Calculated properties

## bond scission in Mo(H<sub>2</sub>O)(NH)* to give Mo(NH)* and H<sub>2</sub>O* on a β-Mo<sub>2</sub>N(001) slab terminated by Mo and N atoms
harmonic transition-state theory on RPBE//rev-vdW-DF2 results
log10 of the forward rate constant in s⁻¹ (200 °C): 7.2
log10 of the forward rate constant in s⁻¹ (300 °C): 8.2
log10 of the forward rate constant in s⁻¹ (400 °C): 8.8

## bixbyite indium sesquioxide, H interstitial neighboring a vacant O site, charge +1, C1 symmetry, local vibrational mode: the 2nd highest of 3
HSE06 at r²SCAN's lattice results
remark: the H fills the vacancy
harmonic wavenumber: 800 cm-1

## missing O atom with 2 H atoms added, near the boundary of amorphous SiO<sub>2</sub> on amorphous InGaZnO<sub>4</sub>, 2.2 Å into the a-InGaZnO<sub>4</sub> from interface 1
HISS results
remark: one site in one model; shallow levels aren't counted; the passivant doesn't stay bonded at the defect; includes a wider rearrangement of the stack
stable charge across the gap of amorphous InGaZnO4: 4 e

## pseudomorphic Mo film on Ta(100)
GGA-PBEsol results
remark: the same calculation in r2SCAN+rVV10 missed its lab check on wetting
energy per atom to add monolayer 1 from the unstrained bulk metal (negative if it wets): 0.21 eV
energy per atom to add monolayer 2 from the unstrained bulk metal: 0.09 eV
energy per atom to add monolayer 3 from the unstrained bulk metal: 0.19 eV
change in surface energy from the first monolayer, against the bulk metal: 0.32 J/m²
binding energy per atom of the first monolayer against free atoms (positive if bound): 6.90 eV
energy per atom to bury the first monolayer under the substrate's top layer: -0.48 eV